{"formula": "In5Os(BO3)6", "sg": "#150", "xc": "r²SCAN", "density [g/cm³]": 6.00, "energy above competing phases [meV/atom]": 45, "cohesive energy [eV/atom]": 5.76}
{"formula": "ReCoOs2", "sg": "Cmcm", "xc": "r²SCAN", "density [g/cm³]": 19.72, "energy above competing phases [meV/atom]": 74, "cohesive energy [eV/atom]": 7.12, "states at Fermi level [per eV per atom]": 0.56}
{"formula": "Ti(SO4)(OH)2", "sg": "#62", "xc": "r²SCAN", "density [g/cm³]": 2.69, "cohesive energy [eV/atom]": 4.78, "experiment": "Ti(SO4)(OH)2 (orthorhombic, P212121): density 2.71 g/cm³"}
{"formula": "Si2O3Cl2", "sg": "#199", "xc": "r2SCAN+rVV10", "density [g/cm³]": 1.89, "energy above competing phases [meV/atom]": 32, "cohesive energy [eV/atom]": 5.44}
{"formula": "Ta26C27", "sg": "#225", "xc": "r²SCAN", "density [g/cm³]": 13.98, "energy above competing phases [meV/atom]": 36, "cohesive energy [eV/atom]": 8.42, "states at Fermi level [per eV per atom]": 0.24}
{"formula": "W7Mn2Pt3", "sg": "#123", "xc": "r²SCAN", "density [g/cm³]": 17.67, "energy above competing phases [meV/atom]": 153, "cohesive energy [eV/atom]": 6.75, "states at Fermi level [per eV per atom]": 0.52}
{"formula": "NiZr7Te14", "sg": "#143", "xc": "r²SCAN", "density [g/cm³]": 6.19, "energy above competing phases [meV/atom]": 16, "cohesive energy [eV/atom]": 4.47, "states at Fermi level [per eV per atom]": 0.17}
{"formula": "PaIrSn", "sg": "F-43m", "xc": "r²SCAN", "density [g/cm³]": 12.55, "energy above competing phases [meV/atom]": 0, "cohesive energy [eV/atom]": 6.35}